crystal; system; method; remark; result
amorphous In-Ga oxide (In:Ga = 1:2); "O atom (bonded to 3 Ga; 3.81 Å from the defect) (the lower in shift of 2 such) at an O vacancy holding two H (charge 0; as two H on metals; the missing O was bonded to 4 Ga; nearest metals Ga at 1.6 Å, Ga at 2.1 Å, Ga at 2.3 Å, Ga at 2.3 Å and Ga at 3.2 Å)"; r2SCAN; "not checked against measurements; a learned potential made the glass; with the core hole its sign may differ"; "initial-state ΔBE(O 1s) vs. the O mean in the defect-free film -0.30 eV; initial-state chemical shift of the O 1s XPS binding energy from the same atom's defect-free value 0.01 eV"
amorphous InGaZnO_x (In/Ga/Zn molar ratio 1/4/1); "O atom (bonded to 2 In and 2 Ga; 2.51 Å from the defect) at an O vacancy holding two H (charge 0; as two H on metals; the missing O was bonded to 1 In and 2 Ga; nearest metals Ga at 2.1 Å, Ga at 2.4 Å, In at 2.5 Å, Ga at 2.9 Å and Ga at 3.3 Å)"; r2SCAN; "not checked against measurements; a learned potential made the glass; with the core hole its sign may differ"; "initial-state ΔBE(O 1s) vs. the O mean in the defect-free film -0.08 eV; initial-state chemical shift of the O 1s XPS binding energy from the same atom's defect-free value 0.17 eV"
amorphous InGaZnO_x (In/Ga/Zn molar ratio 3/1/2); "O atom (bonded to 2 In, 1 Ga and 1 Zn; 3.75 Å from the defect) at interstitial H (charge -1; as a hydroxyl; nearest metals Zn at 2.3 Å, Zn at 2.5 Å, In at 2.8 Å, In at 2.8 Å and Zn at 2.9 Å)"; r2SCAN; "not checked against measurements; a learned potential made the glass; it may ionize in a larger cell; metals trap two of the electrons, and in HSE06 such forms are almost never as stable as charge +1; without the cell's charged background, about 0.2 eV higher per unit of positive charge; with the core hole its sign may differ"; "initial-state ΔBE(O 1s) vs. the O mean in the defect-free film 0.09 eV; initial-state chemical shift of the O 1s XPS binding energy from the same atom's defect-free value 0.12 eV"
amorphous In-Ga-Zn oxide (In:Ga:Zn = 2:2:1); "O atom (bonded to 1 In, 1 Ga and 2 Zn; 3.64 Å from the defect) at interstitial H (charge +1; as a hydroxyl; nearest metals Ga at 2.2 Å, Ga at 2.5 Å, Ga at 2.7 Å, In at 2.8 Å and Ga at 3.3 Å)"; r2SCAN; "not checked against measurements; a learned potential made the glass; without the cell's charged background, about 0.2 eV higher per unit of positive charge; with the core hole its sign may differ"; "initial-state ΔBE(O 1s) vs. the O mean in the defect-free film -0.01 eV; initial-state chemical shift of the O 1s XPS binding energy from the same atom's defect-free value 0.01 eV"
Ga2O3 in the amorphous phase; "O atom (bonded to 3 Ga; 3.40 Å from the defect) at interstitial H (charge -1; as H on metal; nearest metals Ga at 1.5 Å, Ga at 2.9 Å, Ga at 2.9 Å, Ga at 3.0 Å and Ga at 3.3 Å)"; r2SCAN; "not checked against measurements; a learned potential made the glass; usually not the lowest form at this charge; without the cell's charged background, about 0.2 eV higher per unit of positive charge; with the core hole its sign may differ"; "initial-state ΔBE(O 1s) vs. the O mean in the defect-free film -0.31 eV; initial-state chemical shift of the O 1s XPS binding energy from the same atom's defect-free value -0.30 eV"
underdense amorphous InGaZnO4 of density 5.53 g/cm³; "O atom (bonded to 2 In and 1 Ga; 2.61 Å from the defect) at interstitial H (charge -1; as a hydroxyl; nearest metals In at 2.5 Å, Ga at 2.5 Å, Ga at 2.6 Å, Zn at 2.6 Å and In at 3.1 Å)"; r2SCAN; "not checked against measurements; a learned potential made the glass; metals trap two of the electrons, and in HSE06 such forms are almost never as stable as charge +1; includes a lasting rearrangement of the glass; without the cell's charged background, about 0.2 eV higher per unit of positive charge; with the core hole its sign may differ"; "initial-state ΔBE(O 1s) vs. the O mean in the defect-free film -0.24 eV; initial-state chemical shift of the O 1s XPS binding energy from the same atom's defect-free value -0.34 eV"
amorphous InGaZnO_x (In/Ga/Zn molar ratio 5/1/6); "O atom (bonded to 2 In and 2 Zn; 3.77 Å from the defect) at interstitial H (charge -1; as a hydroxyl; nearest metals In at 2.5 Å, In at 2.6 Å, Zn at 2.6 Å, Zn at 2.7 Å and In at 2.9 Å)"; r2SCAN; "not checked against measurements; a learned potential made the glass; it may ionize in a larger cell; metals trap two of the electrons, and in HSE06 such forms are almost never as stable as charge +1; includes a lasting rearrangement of the glass; without the cell's charged background, about 0.2 eV higher per unit of positive charge; with the core hole its sign may differ"; "initial-state ΔBE(O 1s) vs. the O mean in the defect-free film -0.38 eV; initial-state chemical shift of the O 1s XPS binding energy from the same atom's defect-free value -0.13 eV"
amorphous InGaZnO_x (In/Ga/Zn molar ratio 4/2/3); "O atom (bonded to 1 Ga and 3 Zn; 3.29 Å from the defect) at an O vacancy holding two H (charge +2; as one H on metal and a hydroxyl; the missing O was bonded to 3 In; nearest metals In at 2.1 Å, In at 2.5 Å, Zn at 2.8 Å, In at 2.9 Å and Zn at 3.4 Å)"; r2SCAN; "not checked against measurements; a learned potential made the glass; without the cell's charged background, about 0.2 eV higher per unit of positive charge; with the core hole its sign may differ"; "initial-state ΔBE(O 1s) vs. the O mean in the defect-free film 0.13 eV; initial-state chemical shift of the O 1s XPS binding energy from the same atom's defect-free value 0.13 eV"
amorphous InGaZnO_x (In/Ga/Zn molar ratio 4/1/1); "O atom (bonded to 2 In and 1 Ga; to 3 In and 1 Ga without the defect; 3.48 Å from the defect) at an O vacancy (charge +2; the missing O was bonded to 2 In and 2 Zn; nearest metals In at 2.0 Å, Zn at 2.4 Å, In at 2.7 Å, Zn at 2.8 Å and In at 3.4 Å)"; r2SCAN; "not checked against measurements; a learned potential made the glass; includes a lasting rearrangement of the glass; without the cell's charged background, about 0.2 eV higher per unit of positive charge; with the core hole its sign may differ"; "initial-state ΔBE(O 1s) vs. the O mean in the defect-free film -0.43 eV; initial-state chemical shift of the O 1s XPS binding energy from the same atom's defect-free value -0.76 eV"
amorphous InGaZnO_x (In/Ga/Zn molar ratio 1/3/6); "O atom (bonded to 1 In and 3 Zn; 2.99 Å from the defect) at an O vacancy holding one H (charge -1; as H on metal; the missing O was bonded to 1 Ga and 3 Zn; nearest metals Zn at 1.4 Å, Zn at 1.4 Å, Zn at 1.6 Å, Zn at 3.4 Å and Zn at 3.4 Å)"; r2SCAN; "not checked against measurements; a learned potential made the glass; metals trap two of the electrons, and in HSE06 such forms are almost never as stable as charge +1; without the cell's charged background, about 0.2 eV higher per unit of positive charge; with the core hole its sign may differ"; "initial-state ΔBE(O 1s) vs. the O mean in the defect-free film -0.26 eV; initial-state chemical shift of the O 1s XPS binding energy from the same atom's defect-free value -0.46 eV"
In2O3 in the amorphous phase; "O atom (bonded to 3 In; 3.04 Å from the defect) at an O vacancy (charge +2; the missing O was bonded to 4 In; nearest metals In at 2.1 Å, In at 2.2 Å, In at 2.9 Å, In at 3.0 Å and In at 3.9 Å)"; r2SCAN; "not checked against measurements; a learned potential made the glass; without the cell's charged background, about 0.2 eV higher per unit of positive charge; with the core hole its sign may differ"; "initial-state ΔBE(O 1s) vs. the O mean in the defect-free film 0.07 eV; initial-state chemical shift of the O 1s XPS binding energy from the same atom's defect-free value 0.13 eV"
amorphous In-Ga oxide (In:Ga = 1:1); O atom (neighbours In at 2.02 Å (which has 4 O), In at 2.06 Å (5 O), In at 2.16 Å (6 O)), defect-free, quenched sample 1; r2SCAN; "not checked against measurements; a learned potential made the glass"; initial-state ΔBE(O 1s) vs. the O mean in the defect-free film -0.29 eV
amorphous InGaZnO_x (In/Ga/Zn molar ratio 1/3/2); "O atom (bonded to 1 In and 2 Ga; to 3 Ga without the defect; 2.89 Å from the defect) at an O vacancy holding one H (charge -1; as H on metal; the missing O was bonded to 1 In and 2 Ga; nearest metals Ga at 1.8 Å, Ga at 2.0 Å, Ga at 2.8 Å, In at 3.0 Å and Zn at 3.3 Å)"; r2SCAN; "not checked against measurements; a learned potential made the glass; metals trap two of the electrons, and in HSE06 such forms are almost never as stable as charge +1; includes a lasting rearrangement of the glass; without the cell's charged background, about 0.2 eV higher per unit of positive charge; with the core hole its sign may differ"; "initial-state ΔBE(O 1s) vs. the O mean in the defect-free film 0.33 eV; initial-state chemical shift of the O 1s XPS binding energy from the same atom's defect-free value -0.41 eV"
amorphous In-Zn oxide (In:Zn = 1:1); "O atom (bonded to 1 In and 3 Zn; 3.14 Å from the defect) at interstitial H (charge -1; as H on metal; nearest metals Zn at 1.7 Å, Zn at 1.8 Å, In at 2.8 Å, Zn at 2.9 Å and Zn at 3.1 Å)"; r2SCAN; "not checked against measurements; a learned potential made the glass; usually not the lowest form at this charge; without the cell's charged background, about 0.2 eV higher per unit of positive charge; with the core hole its sign may differ"; "initial-state ΔBE(O 1s) vs. the O mean in the defect-free film 0.01 eV; initial-state chemical shift of the O 1s XPS binding energy from the same atom's defect-free value -0.13 eV"
amorphous InGaZnO_x (In/Ga/Zn molar ratio 10/1/1); "O atom (bonded to 4 In; 3.48 Å from the defect) at an O vacancy holding one H (charge +1; as H on metal; the missing O was bonded to 2 In and 1 Ga; nearest metals Ga at 2.0 Å, In at 2.4 Å, In at 2.7 Å, In at 3.1 Å and In at 3.3 Å)"; r2SCAN; "not checked against measurements; a learned potential made the glass; without the cell's charged background, about 0.2 eV higher per unit of positive charge; with the core hole its sign may differ"; "initial-state ΔBE(O 1s) vs. the O mean in the defect-free film -0.17 eV; initial-state chemical shift of the O 1s XPS binding energy from the same atom's defect-free value 0.23 eV"
amorphous InGaZnO_x (In/Ga/Zn molar ratio 5/1/3); "O atom (bonded to 1 In and 3 Zn; 3.40 Å from the defect) at interstitial H (charge -1; as H on metal; nearest metals In at 1.8 Å, In at 2.1 Å, Zn at 2.3 Å, In at 3.2 Å and In at 3.3 Å)"; r2SCAN; "not checked against measurements; a learned potential made the glass; usually not the lowest form at this charge; includes a lasting rearrangement of the glass; without the cell's charged background, about 0.2 eV higher per unit of positive charge; with the core hole its sign may differ"; "initial-state ΔBE(O 1s) vs. the O mean in the defect-free film -0.10 eV; initial-state chemical shift of the O 1s XPS binding energy from the same atom's defect-free value -0.08 eV"
amorphous In-Ga-O with In:Ga = 1:5; "O atom (bonded to 1 In and 2 Ga; 2.14 Å from the defect) at an O vacancy (charge +2; the missing O was bonded to 3 Ga; nearest metals Ga at 2.0 Å, Ga at 2.1 Å, Ga at 2.5 Å, In at 3.0 Å and Ga at 3.3 Å)"; r2SCAN; "not checked against measurements; a learned potential made the glass; without the cell's charged background, about 0.2 eV higher per unit of positive charge; with the core hole its sign may differ"; "initial-state ΔBE(O 1s) vs. the O mean in the defect-free film 0.40 eV; initial-state chemical shift of the O 1s XPS binding energy from the same atom's defect-free value 0.38 eV"
amorphous In-Zn-O with In:Zn = 1:3; "O atom (neighbours Zn at 2.02 Å (which has 3 O), Zn at 2.10 Å (4 O), Zn at 2.11 Å (5 O), In at 2.17 Å (5 O); 2.53 Å from the defect) at an O vacancy holding two H (charge 0; as two H on metals; the missing O was bonded to 1 In and 3 Zn; nearest metals Zn at 2.1 Å, Zn at 2.1 Å, Zn at 2.3 Å, In at 2.3 Å and Zn at 3.2 Å)"; r2SCAN; "not checked against measurements; a learned potential made the glass; with the core hole its sign may differ"; "initial-state ΔBE(O 1s) vs. the O mean in the defect-free film -0.21 eV; initial-state chemical shift of the O 1s XPS binding energy from the same atom's defect-free value 0.32 eV"
amorphous In-Ga-Zn oxide (In:Ga:Zn = 1:1:2); "O atom (bonded to 1 In, 1 Ga and 1 Zn; 2.75 Å from the defect) at an O vacancy holding two H (charge +2; as one H on metal and a hydroxyl; the missing O was bonded to 1 In, 1 Ga and 2 Zn; nearest metals In at 2.0 Å, Zn at 2.2 Å, Zn at 2.4 Å, Ga at 2.6 Å and Zn at 3.5 Å)"; r2SCAN; "not checked against measurements; a learned potential made the glass; includes a lasting rearrangement of the glass; without the cell's charged background, about 0.2 eV higher per unit of positive charge; with the core hole its sign may differ"; "initial-state ΔBE(O 1s) vs. the O mean in the defect-free film 0.00 eV; initial-state chemical shift of the O 1s XPS binding energy from the same atom's defect-free value 0.26 eV"
amorphous InGaZnO_x (In/Ga/Zn molar ratio 2/1/1); "O atom (bonded to 3 In and 1 Ga; 3.17 Å from the defect) at interstitial H (charge -1; as H on metal; nearest metals In at 1.7 Å, In at 2.1 Å, Zn at 2.5 Å, In at 3.2 Å and In at 3.4 Å)"; r2SCAN; "not checked against measurements; a learned potential made the glass; usually not the lowest form at this charge; includes a lasting rearrangement of the glass; without the cell's charged background, about 0.2 eV higher per unit of positive charge; with the core hole its sign may differ"; "initial-state ΔBE(O 1s) vs. the O mean in the defect-free film 0.24 eV; initial-state chemical shift of the O 1s XPS binding energy from the same atom's defect-free value 0.15 eV"
amorphous InGaZnO_x (In/Ga/Zn molar ratio 2/1/2); "O atom (bonded to 2 Ga and 1 Zn; 2.77 Å from the defect) at an O vacancy holding one H (charge -1; as H on metal; the missing O was bonded to 2 Ga and 1 Zn; nearest metals Zn at 1.7 Å, Ga at 1.8 Å, Ga at 2.6 Å, Zn at 2.9 Å and In at 3.2 Å)"; r2SCAN; "not checked against measurements; a learned potential made the glass; it may ionize in a larger cell; metals trap two of the electrons, and in HSE06 such forms are almost never as stable as charge +1; includes a lasting rearrangement of the glass; without the cell's charged background, about 0.2 eV higher per unit of positive charge; with the core hole its sign may differ"; "initial-state ΔBE(O 1s) vs. the O mean in the defect-free film 0.21 eV; initial-state chemical shift of the O 1s XPS binding energy from the same atom's defect-free value 0.04 eV"
amorphous Ga-Zn-O with Ga:Zn = 1:2; "O atom (bonded to 4 Zn; 3.39 Å from the defect) at an O vacancy (charge 0; the missing O was bonded to 1 Ga and 2 Zn; nearest metals Ga at 1.5 Å, Zn at 1.6 Å, Zn at 2.0 Å, Ga at 3.1 Å and Zn at 3.6 Å)"; r2SCAN; "not checked against measurements; a learned potential made the glass; with the core hole its sign may differ"; "initial-state ΔBE(O 1s) vs. the O mean in the defect-free film -0.29 eV; initial-state chemical shift of the O 1s XPS binding energy from the same atom's defect-free value 0.15 eV"
amorphous InGaZnO_x (In/Ga/Zn molar ratio 1/2/1); "O atom (bonded to 2 In and 1 Ga; 2.63 Å from the defect) at interstitial H (charge -1; as H on metal; nearest metals Zn at 1.6 Å, In at 1.9 Å, Ga at 2.8 Å, In at 2.9 Å and In at 2.9 Å)"; r2SCAN; "not checked against measurements; a learned potential made the glass; usually not the lowest form at this charge; without the cell's charged background, about 0.2 eV higher per unit of positive charge; with the core hole its sign may differ"; "initial-state ΔBE(O 1s) vs. the O mean in the defect-free film -0.46 eV; initial-state chemical shift of the O 1s XPS binding energy from the same atom's defect-free value -0.07 eV"
amorphous InGaZnO_x (In/Ga/Zn molar ratio 2/3/1); "O atom (bonded to 1 In, 1 Ga and 1 Zn; 2.98 Å from the defect) at an O vacancy holding one H (charge +1; as H on metal; the missing O was bonded to 1 In and 2 Ga; nearest metals Ga at 1.8 Å, In at 2.2 Å, Ga at 2.9 Å, Ga at 3.4 Å and Ga at 3.6 Å)"; r2SCAN; "not checked against measurements; a learned potential made the glass; includes a lasting rearrangement of the glass; without the cell's charged background, about 0.2 eV higher per unit of positive charge; with the core hole its sign may differ"; "initial-state ΔBE(O 1s) vs. the O mean in the defect-free film -0.32 eV; initial-state chemical shift of the O 1s XPS binding energy from the same atom's defect-free value -0.08 eV"